Calculated properties

| crystal | system | method | remark | net per-cycle Co growth at 200 °C [atoms/nm²] | net per-cycle Si growth at 200 °C [atoms/nm²] |
|---|---|---|---|---|---|
| Co(CO)3(NO)/Si2Cl6/H2 thermal ALD of CoSi2 (dosed in that order) on Si-terminated CoSi2(111) | doses: 10 Pa for 2 s then 100 Pa for 10 s then 100 Pa for 10 s, with 5 s purges | a mean-field microkinetic model on rev-vdW-DF2 (worse than guessing on published processes) | this model missed its lab check; the model has no sink for the precursor's carbon, so any that stays limits growth; saturation is unsure, as dense layers rebuild the surface; no growth of CoSi2, with solid SiO2 favoured; that may be false, as this functional puts deposition too far uphill | 0.0061 | 0.0055 |